{"formula": "monoclinic ordered MgGe0.5Si0.5O3", "sg": "Cc", "xc": "PBEsol", "lattice parameter along the a axis [Å]": 10.30, "unit-cell parameter b [Å]": 8.838, "unit cell dimension c [Å]": 5.405, "volumetric mass density [g/cm3]": 3.586, "avg. NN distance rNN [Å]": 1.747, "angle β between the conventional lattice vectors a and c [°]": 112.6}
{"formula": "Ga3AlP3As", "sg": "Amm2", "xc": "PBE", "lattice parameter along the a axis [Å]": 3.937, "unit-cell parameter b [Å]": 7.868, "unit cell dimension c [Å]": 11.12}